Computed values

ordered AlSb0.25P0.75 (P21) | AM05 (remark: doubtful: it includes the strain energy of another functional's geometry) | heat of formation: -0.25 eV/atom